First-principles data

WSe2 (tungsten selenide), knocked-on tungsten atom, 2H polytype, bonded to 6 Se, 150-atom cell at 0 K, at r2SCAN+rVV10's lattice, kicked along [-1 0.52 0.48 0.11], 36° from pointing at a bonded neighbour, on a line that passes 0.9 Å from the W atom 3.2 Å ahead, one trajectory after a recoil of 51.4 eV by HSE06 on r2SCAN geometries (remark: not checked against measurements) => potential energy over the perfect crystal's (at the trajectory's highest frame) 40.62 eV
Sb2Te3, knocked-on antimony atom, tetradymite structure, bonded to 6 Te, 140-atom cell at 0 K, at r2SCAN+rVV10's lattice, kicked along [-0.38 -0.62 1 0.15], 31° from pointing at a bonded neighbour, on a line that passes 1.5 Å from the Te atom 2.6 Å ahead, one trajectory after a recoil of 7.57 eV by r2SCAN molecular dynamics => potential energy over the perfect crystal's (at 866.24 fs) 2.65 eV, potential energy over the perfect crystal's (at 1293.74 fs) 2.46 eV
GaP in F-43m, recoiling P atom, bonded to 4 Ga, 144-atom cell at 0 K, kicked along [-0.08 -1 -0.75], 33° from pointing at a bonded neighbour, on a line that passes 0.6 Å from the P atom 3.8 Å ahead, one trajectory after a recoil of 20.6 eV by PBEsol on r2SCAN geometries (remark: not checked against measurements) => potential energy over the perfect crystal's (at the trajectory's highest frame) 14.34 eV
AlAs (aluminum arsenide) in F-43m, knocked-on arsenic atom, bonded to 4 Al, 144-atom cell at 0 K, kicked along [0.32 -0.48 1], 26° from pointing at a bonded neighbour, on a line that passes 1.1 Å from the Al atom 2.2 Å ahead, one trajectory after a recoil of 18.8 eV by r2SCAN (remark: not checked against measurements) => potential energy over the perfect crystal's (at the trajectory's highest frame) 15.75 eV
MoS2 (molybdenum sulfide), knocked-on molybdenum atom, 2H polytype, bonded to 6 S, 150-atom cell at 0 K, at r2SCAN+rVV10's lattice, kicked about 3° off [10-10], 65° from pointing at a bonded neighbour, on a line that passes 1.4 Å from the Mo atom 2.8 Å ahead, one trajectory after a recoil of 51.4 eV by r2SCAN (remark: not checked against measurements) => potential energy over the perfect crystal's (at the trajectory's highest frame) 41.30 eV